1. VW₄CrN₆ [P3m1, trigonal], point defect In_Cr, substituted fraction x = 1/4: DFT-PBEsol electronic DOS in a window of about ±0.4 eV centered on the Fermi energy 0.438 states/eV per atom, DOS spin polarization near EF 9.25 %, total spin magnetic moment of the cell 4.571 μ_B, highest spin magnetic moment among all atomic sites 1.274 μ_B
2. PbCd₃SeTe₃ [Pmm2, orthorhombic], neutral point defect Se_Te (next to 3 Cd and 1 Pb), supercell size: 32 atoms: DFT-HSE06 average outward displacement of the defect's nearest neighbors -0.150 Å, largest displacement magnitude among host-lattice atoms 0.221 Å